| Formula | Symmetry | System | Method | Result |
|---|---|---|---|---|
| Na2Zn3F8 | C2/m | - | DFT-r2SCAN | formation energy from the elements -2.71 eV atom⁻¹ |
| CaSb₂Te₄ | R3̄m | (0001)-oriented surface | r2SCAN+rVV10 | E_surf 0.15 J/m^2 |
| CdNiF₆ | R3̄ | (011̄2)-oriented surface, treated as non-magnetic | r2SCAN+U | ionization potential 9.96 eV |
| delafossite AgCoO2 | R-3m | no spin | DFT-r2SCAN | calculated Eg 1.07 eV |